DFT results

Compound & Symmetry & Method & Remark & Result & measured \\
\hline
hexagonal Na6MnO4 & P63mc & HSE06 & - & high-frequency relative permittivity 2.94; refraction index 1.72; linear birefringence 0.022; normal-incidence reflectance below the band gap 0.069; electronic contribution to the polarizability 13.9 Å³ per formula unit & - \\
triclinic Sr2ZnIrO6 & P-1 & HSE06 & - & high-frequency relative permittivity 5.59; refraction index 2.36; linear birefringence 0.020; normal-incidence reflectance below the band gap 0.164; electronic contribution to the polarizability 17.8 Å³ per formula unit & - \\
Cu2Hg2SF6 & Fd-3m & PBEsol+U & has imaginary modes & high-frequency relative permittivity 4.01; refraction index 2.00; linear birefringence 0.006; normal-incidence reflectance below the band gap 0.112; electronic contribution to the polarizability 18.7 Å³ per formula unit; wavenumber of the highest-lying longitudinal polar phonon 480 cm-1 & - \\
monoclinic tantalum(V) oxide & C2/m & r2SCAN & - & high-frequency relative permittivity 4.70; ionic contribution to the dielectric constant 32.6; refraction index 2.17; linear birefringence 0.278; normal-incidence reflectance below the band gap 0.136; electronic contribution to the polarizability 12.7 Å³ per formula unit & Ta2O5 (phase not stated): electronic permittivity 4.84 (from refractive index squared), refractive index 2.24 (single crystal, at 514.5 nm) \\